DFT results

β-gallium oxide in C2/m, No. 12, nearest-neighbor Hᵢ–Fe_Ga pair, in its lowest form at each charge
functional: DD-r2SCAN
remark: the pair may not be bound; the supercell may bias an open shell's anisotropy; not checked against measurements
biaxial strain coefficient of the formation energy ((001) plane, tensile strain positive) in charge state +2, Fermi energy at the valence-band maximum: -1 meV/%
linear coefficient of E_f(ε) for uniaxial stress in the [100] direction, ε > 0 in tension, charge state +2, εF at the VBM: -30 meV/%

(2×1)-reconstructed Si(100) surface with each dimer atom capped by a single H, band of the Si-H stretch of SiH bonded to three Si (the lower in wavenumber of 2 such; one mode per cell) at the reacting site after the step Si-H* + Hf(NEt2)4 → Si-Hf(NEt2)3* + HNEt2, 1.2 nm² cell
functional: rev-vdW-DF2
remark: not checked against measurements; the product may have lower forms
out-of-plane IR intensity per cell: 13 km/mol

α-quartz silica, nearest-neighbor Zr_Si–B_Si pair, charge 0, spin 1/2, about C1 symmetry, nucleus: O with 1 B at 1.48 Å and 1 Zr at 2.06 Å, with the most spin
functional: DD-PBE0 on HSE06 geometries
¹⁷O isotropic hyperfine coupling constant: -67.3 MHz
anisotropic part b of the ¹⁷O hyperfine interaction (A∥ = a_iso + 2b): -103 MHz
oxygen-17 quadrupole coupling constant (QCC): -10.9 MHz
spin-up minus spin-down electron count in the atom's Voronoi cell: 0.657 electrons

aminated monoclinic HfO2(001), with 3.8 bridging NH2 and 3.8 bridging OH per nm², band of the twist of NH2 bonded to two Hf (mixed with the wag of NH2 bonded to two Hf; one mode per cell) at the reacting site before the step N-H* + SiMe3(NMe2) → N-SiMe3* + HNMe2, 1.1 nm² cell
functional: DFT (PBEsol)
remark: not checked against measurements; less sure, as it couples to atoms that were held
out-of-plane IR intensity per cell: 0.1 km/mol